Q: What does r²SCAN ΔSCF on r²SCAN+rVV10 geometries give for a C atom (bonded to 2 O and C) of intact adsorbed acetic acid on dried a-SiO2 slab with a free OH coverage of 1.4 nm⁻² and strained Si exposed at the surface (surface coverage 0.69 nm⁻²) (remark: not checked against measurements; one small patch, and a learned potential made the glass; the surface is metastable, as it has a lower form; at best metastable, as a reacted form is lower; less sure, as electrons probably drifted into a level that the hole pulls down)?
A: The BE(C 1s) − BE(C 1s, C bonded to 2 O and C in AcOH gas) is 0.98 eV and the relaxation contribution to the C 1s chemical shift, referenced to carbon bonded to 2 O and one C in the free AcOH molecule is -1.50 eV.

Task: estimate the r²SCAN ΔSCF on r²SCAN+rVV10 geometries result for a surface Zn atom (bonded to 4 O, and to O of the adsorbate; 2.5 Å below the adsorbate-free surface's top heavy atom) beside reacted CO (turned into CHO2 (with OH from the slab, on In and Zn)) on amorphous InGaZnO4 surface at a coverage of 6.9 OH per nm² (surface coverage 0.86 nm⁻²) (remark: its lab check passed, but had no case like this; one small patch, and a learned potential made the glass; the surface is metastable, as it has a lower form; other products may be lower).
Answer: Zn 2p3/2 binding energy shift relative to the substrate peak 0.08 eV, initial-state term of ΔEB(Zn 2p3/2) relative to the substrate line -0.25 eV and final-state contribution to the Zn 2p3/2 core-level shift relative to the substrate peak 0.33 eV